First-principles data

| Crystal | Space group | Case | Theory | Surface energy [J m-2] |
|---|---|---|---|---|
| LiHfCu4 | F-43m | (211) surface | DFT-r2SCAN | 1.69 |
| Zn2NF (zinc nitride fluoride) | I-42d | (110) slab | r²SCAN+rVV10 | 1.19 |